First-principles data

| Compound | Space group | Case | Method | Remark | Result |
|---|---|---|---|---|---|
| an isolated pair of neutral Ga and Nb atoms | - | lowest electronic state found, head-on collision, by centre-of-mass energy | scalar-relativistic LDA | not checked against measurements | distance of closest approach (at 1000 eV) 0.611 Å; distance of closest approach (at 3000 eV) 0.4335 Å |
| pair of neutral Cl and Br atoms in vacuum | - | lowest electronic state found, the interaction energy over the bare nuclei's repulsion | scalar-relativistic r²SCAN | not checked against measurements | screening function (1.1 Å apart) 0.00929; screening function (1.2 Å apart) 0.00639; screening function (1.3 Å apart) 0.00424; screening function (1.4 Å apart) 0.00268; screening function (1.5 Å apart) 0.00156; screening function (1.6 Å apart) 0.000781 |
| Si₂N₂O | No. 36 | F_O–V_N complex, charge -1, spin 1/2, about C1 symmetry, nucleus: Si with 3 N at 1.75 to 1.77 Å and 1 Si at 2.51 Å, 2.51 Å from the atom with the most spin | DD-PBE0 on HSE06 geometries | - | net spin on the atom (in its Voronoi cell) 0.185 electrons |
| gaseous LaCl3(PH3)⁻ | - | doublet, anion of: trichloro(phosphine)lanthanum | ωB97X-D3(BJ) | - | La-Cl distance (center to ligand) 2.698 Å; La-P distance 3.046 Å; smallest Cl-La-Cl angle 113 degrees; largest Cl-La-Cl angle 118 degrees; smallest Cl-La-P angle 74 degrees; largest Cl-La-P angle 164 degrees |
| pristine (100) facet of Cu | - | ordered monolayer of the carboxylic acid C13H26O2 (R-COOH → RCOO* + ½ H2, R = dodecyl), 3.94 molecules per nm², 1 per cell | rev-vdW-DF2 | - | number of gauche bonds in the tails 0 per cell; mean number of bonds to the surface 3 per molecule; mean bond length from the molecule's O to the surface's Cu 2.07 Å |
| the reaction C2H2* → CHC* + H* on Mo(321) | - | - | harmonic transition-state theory on optB88-vdW//rev-vdW-DF2 | the same calculation in rev-vdW-DF2 missed its lab check on barriers | log10 of the forward rate constant in s⁻¹ (200 °C) 6.4; log10 of the forward rate constant in s⁻¹ (300 °C) 7.7; log10 of the forward rate constant in s⁻¹ (400 °C) 8.6; log10 of the backward rate constant in s⁻¹ (300 °C, per site at unit coverages) 4.0; log10 of the reaction probability per collision from the gas (300 °C) 0.0 |
| zinc- and titanium-codoped wurtzite AlN, with 12.5% and 12.5% of cation sites occupied, respectively | - | stress-free, one quasi-random Al36Zn6Ti6N48 cell | r²SCAN+rVV10 | - | volume per cation site 21.54 Å³; c/a ratio 1.586; mean internal parameter u 0.3842 |
| InGaZnO₄ | No. 10 | Si_Ga–V_In complex, Ga and Zn ordered in rows, charge -1, spin 1/2, on the In site with 6 O at a mean 2.19 Å, about C1 symmetry, nucleus: Si with 4 O at 1.62 to 1.68 Å, part of the defect, 3.82 Å from the atom with the most spin | DFT-HSE06 | the isotropic part lacks core polarization | isotropic ²⁹Si hyperfine coupling a 0.20 MHz; axial ²⁹Si hyperfine coupling b (A∥ = a + 2b) -0.27 MHz |
| monoclinic HfO₂ | No. 14 | Al_Hf, in its lowest form at each charge | DFT-HSE06 | not checked against measurements | change in formation energy at a hydrostatic volume change of -1.5% (charge -1, Fermi level at the valence band top) -76 meV; change in formation energy at a hydrostatic volume change of +1.5% (charge -1, Fermi level at the valence band top) 92 meV; change in formation energy at -2% biaxial strain in the (001) plane (charge -1, Fermi level at the valence band top) -292 meV; change in formation energy at +2% biaxial strain in the (001) plane (charge -1, Fermi level at the valence band top) 249 meV; change in formation energy at -1% strain under uniaxial stress along [100] (charge -1, Fermi level at the valence band top) 5 meV; change in formation energy at +1% strain under uniaxial stress along [100] (charge -1, Fermi level at the valence band top) 0 meV |
| pair of neutral Sb and La atoms in vacuum | - | lowest electronic state found, classical scattering by the repulsive part of the potential, by centre-of-mass energy | scalar-relativistic CCSD(T) | not checked against measurements; less sure, as one determinant describes the pair poorly | momentum-transfer cross section (at 1000 eV) 2.15 Å²; momentum-transfer cross section (at 3000 eV) 1.14 Å² |
| w-AlN | - | Zr_Al, in its lowest form at each charge | DFT-HSE06 | not checked against measurements | change in formation energy at a hydrostatic volume change of -1.5% (charge +1, Fermi level at the valence band top) 169 meV; change in formation energy at a hydrostatic volume change of +1.5% (charge +1, Fermi level at the valence band top) -163 meV; change in formation energy at -2% biaxial strain in the (001) plane (charge +1, Fermi level at the valence band top) 253 meV; change in formation energy at +2% biaxial strain in the (001) plane (charge +1, Fermi level at the valence band top) -259 meV; change in formation energy at -1% strain under uniaxial stress along [100] in the most favourable orientation (charge +1, Fermi level at the valence band top) 40 meV; change in formation energy at +1% strain under uniaxial stress along [100] in the most favourable orientation (charge +1, Fermi level at the valence band top) -45 meV |
| amorphous SiOCN with 11% H (modelled as Si40O40N18C10H14) | - | one HF molecule, at one cell's lowest site, centred 1.83 Å from the nearest atom of the undisturbed glass, closest contact H to N 1.45 Å, at rest | r²SCAN+rVV10 | the glass is a bond-switching model; for the intact gas, which may also react with the glass | harmonic wavenumber of the guest with the glass held still (highest mode) 2020 cm-1; harmonic wavenumber of the guest with the glass held still (2nd highest mode) 1150 cm-1; harmonic wavenumber of the guest with the glass held still (3rd highest mode) 1130 cm-1; harmonic wavenumber of the guest with the glass held still (4th highest mode) 310 cm-1; harmonic wavenumber of the guest with the glass held still (5th highest mode) 190 cm-1; harmonic wavenumber of the guest with the glass held still (6th highest mode) 120 cm-1 |
| the gas-phase dissociation MgCp(NCO) → Mg(NCO) + Cp | - | - | r²SCAN-D4//ωB97X-D3(BJ) | not checked against measurements | bond dissociation energy at 0 K 3.45 eV |
| an O vacancy in amorphous In-Ga-Zn oxide (In:Ga:Zn = 2:1:2) | - | 161-atom sample no. 3 | HSE06 + transition-state theory with r²SCAN prefactors | a learned potential made the glass; not checked against measurements | activation energy of the defect's diffusivity (charge +2, 100 to 400 °C) 1.34 eV; log10 of the diffusivity's Arrhenius prefactor in cm²/s (charge +2, 100 to 400 °C) -1.9 |
| a-InGaO (In:Ga = 1:1) | - | nearest metal to an H on metal at interstitial H (charge -1) | LAK ΔSCF on r²SCAN geometries | not checked against measurements; a learned potential made the glass; without the cell's charged background, about 0.2 eV higher per unit of positive charge; some sites include a lasting rearrangement of the glass; most sites probably have a lower form | core-level Ga 2p binding-energy shift (relative to its element's mean in the defect-free film, mean over 10 sites where that is Ga) -0.32 eV; core-level Ga 2p binding-energy shift (relative to its element's mean in the defect-free film, lowest of 10 sites where that is Ga) -0.63 eV; core-level Ga 2p binding-energy shift (relative to its element's mean in the defect-free film, highest of 10 sites where that is Ga) -0.07 eV; core-level Ga 2p binding-energy shift (relative to its element's mean in the defect-free film, mean over the 4 sites where it's bonded to 3 O and 1 H) -0.23 eV; core-level Ga 2p binding-energy shift (relative to its element's mean in the defect-free film, mean over the 5 sites where it's bonded to 4 O and 1 H) -0.38 eV; core-level In 3d binding-energy shift (relative to its element's mean in the defect-free film, mean over 6 sites where that is In) -0.25 eV |
| pristine (111) facet of Ag | - | ordered monolayer of the phosphonic acid C18H39O3P (R-PO(OH)2 → RPO3H* + ½ H2, R = octadecyl), 4.63 molecules per nm², 1 per cell | optB88-vdW on rev-vdW-DF2 geometries | this kind of calculation missed its lab check; such changes were mostly too negative; noisy by about 0.05 eV | change in work function on coating -0.76 eV |
| 4H-SiC | - | Mg_Si, on the quasi-cubic site of Si, net spin 3 μB at charge +1 and 2 μB at charge 0 | DD-r²SCAN | such values missed their lab check | emission width at 0 K (electron capture at charge +1) 0.39 eV |
| Pca2_1 Hf₀.₅Zr₀.₅O₂ (001) slab in vacuum (6 cation layers) | - | polar axis c, Hf and Zr in alternate planes, 1×2 cell, with 2 × (OH⁻ added on the positive face and H⁺ added on the negative face), doped with 1 Sr for Hf and 1 O vacancy per 53 Å² cell, dopants in the outermost cation layer at the polarization's positive face | r²SCAN on r²SCAN+rVV10 geometries | the same calculation in r2SCAN+rVV10 missed its lab check; includes a lasting rearrangement of the host; the doped film is only metastable with the dopants in the middle | segregation energy from the film's middle (negative if favorable) -1.251 eV per Sr |
| antipolar orthorhombic (Pbca) HfO2 with Al on 6.25% of the cation sites and compensating vacancies on 1.56% of the O sites, with the dopants filling adjacent cation planes in turn, normal to the polar phase's b axis | - | stress-free, Hf30Al2O63 cell | DFT-r2SCAN | not checked against measurements | theoretical band gap (counting any defect levels) 4.33 eV |
| bare MgO(100) | - | Cl atom (bonded to Si, and to Mg of the surface) of intact adsorbed SiMe3Cl, coverage 0.71 per nm² | r²SCAN ΔSCF on r²SCAN+rVV10 geometries | its lab check passed, but had no case like this; at best metastable, as a reacted form is lower | core-level Cl 2p3/2 binding energy (from the vacuum level of the adsorbate-free surface, calibrated to one measured line) 204.87 eV |
| CO₂/β-Si₃N₄(0001) with 6.0 OH and 6.0 NH per nm² | - | coverage 0.67 per nm², intact | r²SCAN+rVV10 | the surface is metastable, as it has a lower form | deformation energy of the surface 0.02 eV; deformation energy of the adsorbate 0.00 eV; interaction energy of the deformed adsorbate and surface -0.33 eV; nonlocal dispersion term of the adsorption energy -0.13 eV; zero-point energy change on adsorption 0.02 eV; highest harmonic wavenumber of the adsorbate 2412 cm-1 |
| clean (111) surface of platinum | - | reaction RuCpEt(CO)2 → Ru(C5H5)(CO)2* + Et* (RuCpEt(CO)2 = dicarbonyl(cyclopentadienyl)(ethyl)ruthenium), 1.07 nm² cell | rev-vdW-DF2//r²SCAN+rVV10 | not checked against measurements; its electronic state is in doubt | reaction energy (from the separated reactants to the adsorbed products) -3.11 eV |
| otherwise passivated Si(001)-(2×1):Cl surface | - | reaction SiF4(g) → SiF3* + F* (dissociative adsorption) at the two atoms of one dimer (bare Si and bare Si), 2.36 nm² cell | HSE06-D3(BJ)//r²SCAN+rVV10 with a ωB97M-V cluster correction | r2SCAN+rVV10 missed its lab check on barriers | activation barrier (from the adsorbed state) 0.44 eV; transition-state energy (relative to the separated reactants) 0.07 eV; reverse barrier 1.85 eV; overall barrier (largest rise from any state to a later one) 0.44 eV |
| an adlayer of CH on Ni/Si-terminated NiSi(010) (axes b < a < c) | - | 1.16 nm² cell | RPBE//rev-vdW-DF2 | not checked against measurements; the surface itself rearranges | mean formation energy per adsorbate (8.7 per nm², against CH4(g) and H2(g)) 1.80 eV; mean formation energy per adsorbate (10.4 per nm², against CH4(g) and H2(g)) 1.96 eV; mean formation energy per adsorbate (13.9 per nm², against CH4(g) and H2(g)) 2.19 eV |